Simulation summary

We ran r2SCAN on ZrRuPdSi₂ [#119] and found that its phonon-limited basal-plane resistivity at 300 K is 30.00 micro-ohm cm, its 300 K lattice-scattering resistivity along c is 16.17 micro-ohm cm, its electron-phonon coupling parameter is 0.458 and its electron mean free path at 300 K is 6.210 nm.